First-principles data

## Zn4S3Te [R3m]
r2SCAN results
remark: without LO-TO splitting
highest zone-center phonon: 335 cm-1

## Cd3S2Se [Imm2]
Stillinger-Weber (force field) results
remark: without LO-TO splitting
highest zone-center phonon: 373 cm-1

## TaGe2 [P6_222], +2.25% [0001]/[1-100] shear strain
MACE-MPA-0 (machine-learned potential) results
remark: without LO-TO splitting
highest zone-center phonon: 239 cm-1

## Li2GeSe3 [Imm2]
LDA results
remark: without LO-TO splitting
highest zone-center phonon: 398 cm-1